Computed values

Crystal; Space group; Case; Theory; Remark; Result
gaseous SiMe2(iBu)⁺; -; singlet, cation of: isobutyldimethylsilicon; ωB97X-D3(BJ); -; zero-point energy 5.353 eV
GaN(10-10) (clean surface); -; "C atom (in C2H5S; bonded to 3 H and C) of reacted EtSH (split into C2H5S (on Ga) and H (on N)), θ = 1.01 nm⁻²"; PBEsol ΔSCF on r2SCAN+rVV10 geometries; "not checked against measurements; other products may be lower"; core-level C 1s binding-energy shift (relative to C bonded to 3 H and C in gaseous EtSH) -1.40 eV
vapor-phase conversion of PtCl2(CO) and N2O to PtOCl2(CO) and N2 via oxygen transfer; -; -; r2SCAN-D4//ωB97X-D3(BJ); "the same calculation in ωB97M-V missed its lab check on activation energies; strong spin-orbit coupling is left out"; transition-state enthalpy at 298 K (relative to the separated reactants, triplet path, step 1 of 2) 158.4 kJ/mol
an O vacancy near the interface of amorphous Al2O3 on amorphous SiO2; -; 0.6 Å into the amorphous Al2O3 from interface 1; DFT-HSE06; "one site in one model; a metastable level; a lower structure may be missing; this method missed its lab check"; transition level above valence band of amorphous Al2O3 (+2/+1) 3.28 eV
H interstitial in a Pt(111)/monoclinic HfO2(010)/Pt(111) stack; -; 3.8 Å into the electrode, measured from interface 1, 9.4×10¹³/cm²; DFT-r2SCAN; "one site in one model; only metastable here; only its sign was checked against measurements"; shift of the electron barrier (positive if the effective work function rises) 0.02 eV
wurtzite GaN with silicon substituted on 12.5% of cation sites and a compensating cation-vacancy concentration of 4.17% of cation sites; -; σ = 0, single SQS configuration, Ga40Si6N48; DFT-r2SCAN; the same calculation in r2SCAN+rVV10 missed its lab check; "optical permittivity perpendicular to c 5.16; optical permittivity along c 5.32"
MeSH adsorbed on bare W(110); -; coverage 0.88 per nm², reacted: split into CH3S (on W) and H (on W), 1 S-H bond opened; rev-vdW-DF2; "the same calculation in r2SCAN+rVV10 missed its lab check; other products may be lower"; reactive adsorption energy from the gas (negative if exothermic) -3.20 eV
gas-phase dissociative electron attachment e⁻ + HfF2(NMe2) → HfF2 + NMe2⁻; -; -; PBE0-D3(BJ)//ωB97X-D3(BJ); "not checked against measurements; the spin-orbit correction may lower a closed shell slightly too much"; thermochemical threshold energy at 0 K 3.63 eV
amorphous hydrogenated silicon with 10 at.% hydrogen content (simulated as H12Si108); -; one CH4 molecule, passing through the 9-membered silicon ring at one cell's bottleneck, centered 1.64 Å from the nearest atom of the glass before gas insertion, closest approach H to H 1.96 Å; rev-vdW-DF2 on r2SCAN+rVV10 geometries; "not checked against measurements; a learned potential made the glass; bonds of the glass change; a lower path may be missing"; "barrier to permeation (highest point of the easiest path through the glass, relative to the free gas) 5.40 eV; barrier to diffusion (highest point of the easiest path through the glass, relative to the lowest site) 5.33 eV"
AlHI* dissociation to AlH* + I* at the (110) surface of molybdenum; -; -; optB88-vdW//rev-vdW-DF2; "this method puts whole depositions too far uphill; an adsorbate has partly split"; reaction energy (each species adsorbed separately) -0.35 eV
AuAl; P21/m; 0.2 at.% excess Au, cell with β = 92°; RPBE + transition-state theory with r2SCAN vibrations; "the same calculation in r2SCAN missed its lab check on diffusion in compounds; a lower path may exist"; "Arrhenius activation energy at 300 °C of the net-transport (not tracer) diffusivity of Au (across (100)) 0.83 eV; log10 of the net-transport (not tracer) diffusivity of Au in cm²/s at 100 °C (across (100)) -16.9; log10 of the net-transport (not tracer) diffusivity of Au in cm²/s at 300 °C (across (100)) -12.8; log10 of the net-transport (not tracer) diffusivity of Au in cm²/s at 400 °C (across (100)) -11.7"
Ti segregant at the Ta-terminated Cu(111)/WC-type TaN(0001) coincidence interface; -; solute occupying the most open Cu site, one per 0.66 nm², surface cells matched 4:3, rotated by 30°, TaN strained -0.6% and -0.6%; DFT-r2SCAN; "not checked against measurements; an idealized interface, with no sites tried inside the TaN"; segregation energy from a substitutional site in bulk Cu (negative if bound) -0.35 eV
bare Si(100) p(2×2) surface with tilted dimers; -; F atom (bonded to Si of the surface) of reacted BF3 (split into BF2 (on Si) and F (on Si)), θ = 0.85 nm⁻²; r2SCAN on r2SCAN+rVV10 geometries; other products may be lower; "Bader charge of F (ground state) -0.86 e; Bader charge of F (with the core hole, counting its charge) -0.06 e; adsorbate's gain of Bader electrons with the core hole (which overstates the charge transfer) 0.16"
gas-phase reaction Zn(NMe2)(OH) → Zn(OH) + NMe2; -; -; ωB97M(2)//PBE0-D3(BJ); not checked against measurements; bond dissociation enthalpy at 298 K 289.3 kJ/mol
exchange reaction WOCl4(g) + SiH2Cl2(g) → WH(O)Cl3(g) + SiHCl3(g); -; -; PW6B95-D3(BJ)//ωB97X-D3(BJ); not checked against measurements; reaction enthalpy at 298 K -13.3 kJ/mol
gas-phase silylation MoH2Cp2 + SiH2Cl2 → MoH(SiHCl2)Cp2 + H2; -; -; transition-state theory with Eckart tunneling on PBE0-D3(BJ)//ωB97X-D3(BJ); not checked against measurements; "log10 of the rate constant in cm³ molecule⁻¹ s⁻¹ (100 °C, high-pressure limit) -35.4; log10 of the rate constant in cm³ molecule⁻¹ s⁻¹ (200 °C, high-pressure limit) -30.8; log10 of the rate constant in cm³ molecule⁻¹ s⁻¹ (300 °C, high-pressure limit) -27.8; log10 of the rate constant in cm³ molecule⁻¹ s⁻¹ (400 °C, high-pressure limit) -25.6"